| Compound | Method | Highest electromechanical coupling k² in the thickness-shear mode [%] | Maximum e31,f [C/m²] | Highest piezoelectric harvester figure of merit [GPa] |
|---|---|---|---|---|
| stillwellite-type BaBAsO5 | r²SCAN | 0.9 | 0.27 | 0.9 |